Computed values

HSE06 gives the (100) facet of AlB2P2As [C2] (5.1 Å film) a mean distance to the nearest neighbour of 2.029 Å, a distance between the film's outermost nuclei of 3.978 Å and a shortest distance between two atoms of 1.916 Å.

r2SCAN+SOC gives a neutral N interstitial in SrPdRhGe2 [P4/nmm] (30-atom cell, from the pure elements) (remark: doubtful: it includes the strain energy of another functional's geometry) a defect formation energy of 0.85 eV.

r2SCAN+D3(BJ) gives Be3Se2S [C2/m] an energy of formation of -0.92 eV per atom.

WC predicts that BGe5N8 [P1] (far pair) (remark: doubtful: the moment doesn't fit the electron count, so bands are partly filled on this k-mesh) has a calculated widest gap near the Fermi level of 2.611 eV and a calculated gap between filled and empty levels of 0.000 eV.

r2SCAN+rVV10 gives Cr incorporated on the Fe sublattice in PdFeCl4 [I-4] (1 in 4) (remark: doubtful: the moment doesn't fit the electron count, so bands are partly filled on this k-mesh) a net spin moment of the cell of 14.12 μB and a largest spin moment on one atom of 3.676 μB.

r2SCAN predicts that a neutral vacancy on the Pb sublattice (next to 6 Se) in MgPb5S2Se4 [P-1] (36-atom cell, from the pure elements) (remark: doubtful: it includes the strain energy of another functional's geometry) has a defect formation energy of 2.00 eV.

HSE06 gives Bi substituting for Rh in VRh3 [Pm-3m] (1 in 24) a substitution energy of 1.40 eV.

PBEsol gives Cr incorporated on the Ge sublattice (site 1 of 2) in SnGe2Si3N8 [Pm] (1 in 4) a calculated widest gap near the Fermi level of 0.662 eV and a calculated gap between filled and empty levels of 0.662 eV.